| formula | space group | case | method | electron work function [eV] | lab value |
|---|---|---|---|---|---|
| Bi2Te3-type indium sesquitelluride | - | (10-11) surface, outermost layer Te, subsurface In and Te | r2SCAN+rVV10 | 5.95 | - |
| InPtY | P-62m | (0001) surface, outermost layer Pt2In3, subsurface Y3Pt | DFT (r2SCAN) | 4.10 | - |
| omega-zirconium | - | (10-10) surface, outermost layer half a layer of Zr, subsurface Zr | DFT (r2SCAN) | 3.77 | Zr (P63/mmc): work function = 3.93 eV (mean of literature values) |
| DyMn6Sn6 | P6/mmm | (0001) surface, outermost layer Sn, subsurface 3 Mn | DFT (r2SCAN) | 4.75 | - |
| CoGa3 | P4_2/mnm | (001) surface, outermost layer half a layer of Ga, subsurface CoGa | DFT (r2SCAN) | 4.02 | - |
| NOZr6 | R32 | (10-11) surface, outermost layer Zr, subsurface O | DFT (r2SCAN) | 3.10 | - |
| Fe5P3Zr | Pnma | (101) surface, outermost layer P, subsurface Fe and ZrP | DFT (r2SCAN) | 4.11 | - |
| TlAgO2 | R-3m | (10-11) surface, ending in half a plane of Ag over O | DFT (r2SCAN) | 6.50 | - |